Simulation summary

Compound & Symmetry & Case & Method & Remark & Result \\
\hline
GaIn$_3$As$_4$ & No. 160 & $\mathrm{H_{i}}$ (q = 0) center, supercell of 48 atoms & DFT-LDA & doubtful & total magnetic moment per cell 0.362 Bohr magnetons; largest local magnetic moment (spin contribution) 0.102 Bohr magnetons \\
scheelite-type LuVO4 & I41/a & La substituting for V, 12.5% La & DFT (PBEsol) & - & total magnetic moment per cell 2 Bohr magnetons \\
ZnKP & No. 194 & $\mathrm{Sn_{P}}$ center, 1-in-8 replacement & GAM & doubtful: the moment doesn't fit the electron count, so bands are partly filled on this k-mesh & total magnetic moment per cell 0.556 Bohr magnetons; largest local magnetic moment (spin contribution) 0.132 Bohr magnetons \\
Mn$_3$Se$_4$Te$_2$ & No. 156 & $\mathrm{V_{Se}}$ (q = 0) center (site 1 of 4), supercell of 36 atoms & HSE06 hybrid DFT & doubtful: the k-mesh, or the interpolation on it, may be too coarse & total magnetic moment per cell 38.89 Bohr magnetons \\
TaInMn$_2$O$_6$ & No. 146 & $\mathrm{S_{O}}$ center (site 1 of 2), 1-in-24 replacement & AK13 & - & total magnetic moment per cell 0.000 Bohr magnetons; largest local magnetic moment (spin contribution) 4.604 Bohr magnetons \\
In2MnZnF6 & Fm-3m & Al substituting for Zn, 1 in 4 & LDA+U & doubtful: the moment doesn't fit the electron count, so bands are partly filled on this k-mesh & total magnetic moment per cell 19.89 Bohr magnetons; largest local magnetic moment (spin contribution) 4.704 Bohr magnetons \\
chalcopyrite SnZnAs$_2$ & No. 122 & $\mathrm{Co_{Zn}}$ center, 1-in-10 replacement & DFT-LDA & doubtful & total magnetic moment per cell 0.065 Bohr magnetons; largest local magnetic moment (spin contribution) 0.094 Bohr magnetons \\
Mg$_8$O$_2$AsS$_5$ & No. 8 & two widely spaced dopants & HLE17 & - & total magnetic moment per cell 1.995 Bohr magnetons; largest local magnetic moment (spin contribution) 0.400 Bohr magnetons \\
hexagonal Mg$_3$BN$_3$ & - & $\mathrm{Nb_{Mg}}$ center (3-fold site), 1-in-24 replacement & optB88-vdW & doubtful: the moment doesn't fit the electron count, so bands are partly filled on this k-mesh & total magnetic moment per cell 2 Bohr magnetons; largest local magnetic moment (spin contribution) 1.224 Bohr magnetons \\
In2Ga2PAs3 & Amm2 & Ti substituting for In, 1 in 8 & HLE16 & - & total magnetic moment per cell 1 Bohr magnetons; largest local magnetic moment (spin contribution) 1.255 Bohr magnetons \\
Ni$_3$Se$_4$O$_{10}$Cl$_2$ & No. 12 & $\mathrm{Fe_{Ni}}$ center (site 1 of 2), Fe doping level: 11.1% & r2SCAN meta-GGA & not the ground state & total magnetic moment per cell 20 Bohr magnetons; largest local magnetic moment (spin contribution) 3.571 Bohr magnetons \\
CuSiO3 & Pmma & P substituting for Si, 25% P & DFT-LDA & not the ground state & total magnetic moment per cell 3.001 Bohr magnetons; largest local magnetic moment (spin contribution) 0.500 Bohr magnetons \\
SnCaO$_3$ & No. 14 & $\mathrm{V_{Ca}}$ (q = 0) center, supercell of 40 atoms & r2SCAN meta-GGA & - & total magnetic moment per cell 2 Bohr magnetons; largest local magnetic moment (spin contribution) 0.442 Bohr magnetons \\
Al$_3$In$_2$N$_5$ & No. 5 & $\mathrm{Mg_{Al}}$ center (site 1 of 2), 1-in-9 replacement & LC-ωPBE & - & total magnetic moment per cell 1 Bohr magnetons; largest local magnetic moment (spin contribution) 0.377 Bohr magnetons \\
VB2F8 & C2/m & neutral F interstitial, 33-atom cell & HLE16 & - & total magnetic moment per cell 7.999 Bohr magnetons; largest local magnetic moment (spin contribution) 2.876 Bohr magnetons \\
Na2BiSbTe4 & P2/m & Si substituting for Sb, 1 in 4 & DFT (PBEsol) & doubtful & total magnetic moment per cell 0.485 Bohr magnetons; largest local magnetic moment (spin contribution) 0.092 Bohr magnetons \\